Simulation summary

| Compound | Space group | System | experiment | Theory | Remark | Result |
|---|---|---|---|---|---|---|
| GaAlO<sub>3</sub> | #155 | - | - | SevenNet-l3i5+D3(BJ) (machine-learned potential) | - | E<sub>form</sub> -2.5 eV/atom |
| delafossite PdCoO2 | R-3m | (11-20) surface, 8.6 Å film | - | PBE | - | electronic density of states near the Fermi level (within about 0.2 eV) 0.535 states/eV per atom |
| WMoS4 | P-6m2 | N substituting for S (next to 3 W), 1 in 16 | - | PBE | doubtful: it includes the strain energy of another functional's geometry | energy of substitution 1.4 eV |
| MgP<sub>2</sub>TiS<sub>6</sub> | #5 | free-standing 2D crystal, 2 layers | - | r2SCAN | not the ground state | electron affinity 4.4 eV |
| BaAlSiH(11-20) slab | #156 | 4.3 Å film | - | PBEsol | - | ionization potential 3.7 eV |
| Sc2S2Se | I-4m2 | (100) surface, 7.6 Å film | - | r2SCAN | - | ionization potential 6.1 eV |
| GeSi3O8 | Immm | (001) surface, 9.2 Å film | - | HSE06@PBE | - | ionization potential 8.9 eV |
| ZrTi3O8 | Cm | neutral Li interstitial, 36-atom cell, from the pure elements | - | PBEsol | - | defect formation enthalpy ΔH<sub>f</sub> -1.6 eV |
| chalcostibite copper antimony disulfide(010) slab | - | 5.7 Å film | CuSbS2 (Pnma): ionisation energy 4.98 eV (XPS) | PBE+D3 | - | ionization potential 5.0 eV |
| W2MoSi6 | Fmmm | (010) surface, 15.7 Å film | - | r2SCAN | - | work function Φ 4.6 eV |
| Sr<sub>2</sub>Sc<sub>2</sub>CAs<sub>2</sub> | #187 | neutral Sc monovacancy (V<sub>Sc</sub>) (6-fold site), 28-atom cell, from the pure elements | - | PET-MAD-S 1.6 (machine-learned potential) | - | defect formation enthalpy ΔH<sub>f</sub> 4.4 eV |
| Bi1 Ir2 Nb1 S8 | Pmn2₁, No. 31 | - | - | HSE06 | - | calculated energy gap 0.7 eV |